Calculated properties

DFT (PBEsol) gives a strontium dopant on a rubidium site (Sr_Rb) (10-fold site) in Rb₄SSe (R-3m) (substituted fraction x = 1/16) (remark: doubtful) a net spin moment of the cell of 0.250 μB and a largest spin moment on one atom of 0.024 μB.
r2SCAN meta-GGA predicts that Cu4Ge2Te3Se3 (P1) has a volume of 24.1 Å³ per atom.
DFT (PBEsol) gives an yttrium dopant on a scandium site (Y_Sc) (site 2 of 5) in Sc₂Te₃ (P-1) (substituted fraction x = 1/16) a calculated gap between filled and empty levels of 0.000 eV.
DFT (PBEsol) predicts that a neutral niobium-site vacancy (V_Nb) in Nb₂RhCo (P4/mmm) (supercell size: 32 atoms) has a density of states within about 0.4 eV of the Fermi level of 0.983 states/eV per atom.
MACE-MPA-0 (machine-learned potential) predicts that Ce₂Si₇(110) (Cmmm) (film thickness 17.1 Å) has a surface energy of 0.98 J/m².
vdW-DF3-opt1 predicts that V₂Mo₅(100) (C2/m) (film thickness 9.6 Å) has a density of states within about 0.2 eV of the Fermi level of 0.931 states/eV per atom.
HSE06+D3(BJ) predicts that an isolated sheet of GeBiTe₃ (P-31m) (layer count 3) has an electron affinity of 4.23 eV.
HSE03 gives a neutral ruthenium-site vacancy (V_Ru) (site 1 of 2) in Sr₂Ru₃O₈ (C2/m) (supercell size: 26 atoms) a net spin moment of the cell of 8 μB and a largest spin moment on one atom of 1.856 μB.
DFT (PBEsol) predicts that Ga substituting for In (6-fold site) in In3S4 (I41/amd) (1 in 12) has a lattice constant a of 7.729 Å, a lattice constant c of 10.89 Å, a mean distance from the doped site to its 6 nearest neighbours of 2.527 Å and a change in volume per atom of -1.991 %.
r2SCAN meta-GGA gives Ti₂RuAl₃(10-10) (P6₃/mmc) (film thickness 8.8 Å) a mean distance to the nearest neighbour of 2.624 Å, a distance between the film's outermost nuclei of 7.636 Å and a shortest distance between two atoms of 2.485 Å.
optPBE-vdW gives an aluminum dopant on a silicon site (Al_Si) (site 1 of 4) in Ge₂Si₂C (Imm2) (substituted fraction x = 1/20) a density of states within about 0.4 eV of the Fermi level of 0.116 states/eV per atom.
MACE-MPA-0 (machine-learned potential) predicts that MgAgCu₂ (I-4m2) has a lowest optical phonon at the zone centre (negative if imaginary) of 94.07 cm⁻¹.
HSE06 hybrid DFT predicts that a zirconium dopant on a hafnium site (Zr_Hf) in NaLaHf₂O₆ (Imm2) (substituted fraction x = 1/8) (remark: doubtful: it includes the strain energy of another functional's geometry) has a substitution energy of 0.43 eV.
HSE06 hybrid DFT predicts that Mg₆Pt₂Ag(10-11) (P-3m1) (film thickness 3.6 Å) (remark: doubtful) has a density of states within about 0.2 eV of the Fermi level of 0.273 states/eV per atom.
HSE06 hybrid DFT gives Cu₂MnSiS₄(100) (I-42m) (film thickness 10.6 Å) (remark: doubtful: it includes the strain energy of another functional's geometry) a surface energy of 1.06 J/m².
mBEEF gives HfZrV₄ (F-43m) a density of states within about 0.4 eV of the Fermi level of 1.861 states/eV per atom.
WC gives a neutral aluminum-site vacancy (V_Al) (site 2 of 2) in BaAl₄O₇ (C2/c) (supercell size: 48 atoms) a net spin moment of the cell of 3 μB and a largest spin moment on one atom of 0.777 μB.
DFT (PBEsol) predicts that an aluminum dopant on a niobium site (Al_Nb) in monoclinic YNbO₄ (substituted fraction x = 1/4) has a net spin moment of the cell of 2 μB and a largest spin moment on one atom of 0.439 μB.
DFT (PBEsol) predicts that Rb₂LiCoCl₆(11-20) (P-3m1) (film thickness 13.7 Å) has a surface energy of 0.19 J/m².
DFT-LDA gives an iodine dopant on a tellurium site (I_Te) (next to 4 Hg) in Hg₃ZnSe₂Te₂ (Pm) (substituted fraction x = 1/8) (remark: doubtful: it includes the strain energy of another functional's geometry) a substitution energy of -0.41 eV.
r2SCAN meta-GGA predicts that a slab cut parallel to the (110) plane of TiTa₂Ru₄Al (about 9 Å thick, with gallium in place of the outermost aluminum) has a density of states within about 0.2 eV of the Fermi level of 0.484 states/eV per atom.
HSE06 hybrid DFT gives the (001) surface of IrPTe (P213) (9.0 Å film) a calculated band gap of 0.73 eV.
DFT (PBEsol) predicts that a zirconium dopant on a titanium site (Zr_Ti) in Ti₂TaMn (P4/mmm) (substituted fraction x = 1/16) has a substitution energy of 0.57 eV.
r2SCAN meta-GGA gives a slab cut parallel to the (100) plane of CaInN (slab thickness of about 11 Å, indexed in the ordered cell, In atoms nearest the surface replaced with Tl) a density of states within about 0.2 eV of the Fermi level of 0.202 states/eV per atom.